Computed values

r2SCAN+rVV10 gives the (310) surface of Mg2CdSeS2 (Cmc21) (ending in MgCdSeS over MgS, from the bulk band edges) an IP of 6.67 eV. HSE06 hybrid DFT gives the (20-1) surface of Cu2Ga2Te3S (C2) (ending in Cu over S, from the bulk band edges) an electron affinity χ of 3.88 eV. r2SCAN with HSE06 band edges predicts that a substitutional selenium impurity at the phosphorus site (Se_{P}) in triclinic RuP4 (site multiplicity 2, Wyckoff letter i, coordinates 0.18, 0.16, 0.78) (remark: further charges may be stable) has a transition level ε(0/+1) measured from the VBM of 1.91 eV and a donor ionization energy (0/+1) of 0.02 eV. r2SCAN meta-GGA gives a (10-11) slab of BaMo2(PO4)3 (R-3c, No. 167) (top layer O, then 2 O and, on the other side, top layer Mo, then O) an average surface energy of 1.14 J m-2 and a mean direction-averaged surface stress (tensile positive) of -0.4 N/m.